DFT results

A Ga atom (bonded to 4 O; 2.37 Å from the defect) at interstitial H (charge -1; as a hydroxyl; nearest metals Ga at 2.4 Å, Zn at 2.6 Å, In at 3.0 Å, Ga at 3.1 Å and Ga at 3.5 Å) in amorphous 1:2:1 indium-gallium-zinc oxide was studied in r²SCAN (remark: not checked against measurements; a learned potential made the glass; it may ionize in a larger cell; metals trap two of the electrons, and in HSE06 such forms are almost never as stable as charge +1; without the cell's charged background, about 0.2 eV higher per unit of positive charge; with the core hole its sign may differ), where its Ga 1s XPS binding energy shift (initial-state approximation) referenced to the mean of all Ga sites in the defect-free film equals 0.32 eV and its Ga 1s binding energy shift in the initial-state approximation, relative to the same atom without the defect equals 0.44 eV.

Within r²SCAN, a vacancy–Zn defect pair (V_{Al}–Zn_{Al}) in wurtzite AlN (overall spin moment 3 μB when the defect charge is -1, 2 μB when it is -2) (remark: the spin is unsure; the pair isn't bound at some charges; from an extrapolated curve; such barriers missed their lab check, and real ones can be far lower) is found to have a classical activation energy for hole capture at charge -2, from the CC diagram of 0.98 eV.

A S–Mg defect pair (S_{O}–Mg_{Ga}) in beta-Ga2O3 (charge +1, on the Ga site with 6 O at 1.94 to 2.07 Å and the O site with 3 Ga at 1.84 to 1.94 Å, atom: O with 1 S at 1.70 Å and 2 Ga at 1.96 to 2.18 Å, 1.7 Å from the defect) was studied in r²SCAN, where its QTAIM atomic charge of O in the ground state equals -1.17 e and its change in O Bader charge relative to the perfect crystal equals 0.13 e.

Random substitution of ruthenium by bromine in Ru in P63/mmc (6.2 for every 100 atomic sites of the perfect crystal) was studied in GGA-PBEsol, where its minimum Br–Br nearest-neighbor distance equals 2.94 Å, its shortest Br–Ru distance equals 2.46 Å and its minimum Ru–Ru nearest-neighbor distance equals 2.52 Å.

O at an interstitial site in amorphous In-Ga-Zn oxide (In:Ga:Zn = 1:1:4 at. ratio) was studied in HISS (remark: a learned potential made the glass; not checked against measurements; it may sooner change its charge at most sites; a lower hop is often missed), where its standard deviation over sites of the lowest single-hop barrier (charge 0, the O-O bond passes to another pair of O) equals 0.44 eV.

Ru on Sn's site in Zn2SnO4 in P4122 was studied in r²SCAN (remark: the spin is unsure), where its unpaired electron count at charge +2 equals 2, its unpaired electron count at charge +1 equals 3, its unpaired electron count at charge 0 equals 2, its unpaired electron count at charge -1 equals 1, its Ru local moment for q = +2 (PAW sphere) equals 1.73 μ_B and its Ru local moment for q = +1 (PAW sphere) equals 2.09 μ_B.

the polar Pca2₁ phase of HfO2 with 3.12 cat.% Mg and 3.12 cat.% W (σ = 0, Hf30MgWO64 SQS (one configuration), homogeneous P reversal through Pbcm, O anions traversing the metal planes) was studied in GGA-PBEsol (remark: not checked against measurements), where its polarization switching barrier equals 163.8 meV per formula unit, its relative energy of the reversed state (initial state = 0, dopants not redistributed) equals -0.7 meV per formula unit and its spontaneous polarisation along c, taken as half the switched charge equals 68.8 μC/cm2.

Within r2SCAN+rVV10, a slab model of the tetragonal HfO2 (101) surface (P42/nmc, free-standing, 6 cation layers) (indexed on a 3.6 × 3.6 × 5.2 Å cell, with 2 H2O taken up on each face, doped with 1 La for Hf and 1 interstitial H per 45 Å² cell, dopants in the outermost cation layer at the face with the lower vacuum level before doping) (remark: not checked against measurements; includes the doped film's leaving its phase) is found to have an average ECN of La of 7.0, a mean La–ligand bond length of 2.467 Å, an average Bader charge on the lanthanum atoms of 2.21 e, a d_min(La–H) of 2.94 Å and a mean change in the vectors of bonds distant from the dopant sites of 0.22 Å.

An In atom (bonded to 6 O; 3.86 Å from the defect) at interstitial H (charge -1; as a hydroxyl; nearest metals Zn at 2.5 Å, Zn at 2.6 Å, Zn at 2.6 Å, In at 2.7 Å and In at 2.7 Å) in indium zinc oxide (amorphous, 1 In per 2 Zn) was studied in r²SCAN (remark: not checked against measurements; a learned potential made the glass; it may ionize in a larger cell; metals trap two of the electrons, and in HSE06 such forms are almost never as stable as charge +1; includes a lasting rearrangement of the glass; without the cell's charged background, about 0.2 eV higher per unit of positive charge; with the core hole its sign may differ), where its In 1s XPS binding energy shift (initial-state approximation) referenced to the mean of all In sites in the defect-free film equals -0.07 eV and its In 1s binding energy shift in the initial-state approximation, relative to the same atom without the defect equals 0.04 eV.

Within r²SCAN, Ce on Sr's site in Aurivillius-phase SrBi2Ta2O9 in Cmc21 is found to have a shortest Ce–O separation, defect charge +2 of 2.23 Å, a displacement of Ce from the lattice site in charge state +2 of 0.12 Å, a shortest Ce–O separation, defect charge +1 of 2.40 Å and a displacement of Ce from the lattice site in charge state +1 of 0.04 Å.

Within ωB97X-D3(BJ), the product complex (PC) for the ligand exchange Nb(CH3)Cl4(g) + Al(CH3)3(g) → Nb(CH3)2Cl3(g) + Al(CH3)2Cl(g) (spin singlet) is found to have a r_Nb–Cl (bond cleaved in the reaction) of 2.60 Å, a Mayer bond order (MBO) of the Nb–Cl bond cleaved during the reaction of 0.59, a r_Al–C (bond cleaved in the reaction) of 3.51 Å, a Mayer bond order (MBO) of the Al–C bond cleaved during the reaction of 0.00, a Nb-C bond distance (bond that forms during the reaction) of 2.13 Å and a Mayer bond order of the Nb–C bond formed in the reaction of 1.17.

A Ga atom (bonded to 4 O; to 5 O without the defect; 3.75 Å from the defect) at an O vacancy (charge +2; the missing O was bonded to 1 Ga and 3 Zn; nearest metals Zn at 2.1 Å, Ga at 2.3 Å, Zn at 2.5 Å, Zn at 2.7 Å and Zn at 2.9 Å) in gallium zinc oxide (amorphous, 1 Ga per 2 Zn) was studied in r²SCAN (remark: such values missed their lab check; a learned potential made the glass; includes a lasting rearrangement of the glass), where its C_Q(⁷¹Ga) equals -23.6 MHz and its η_Q equals 0.55.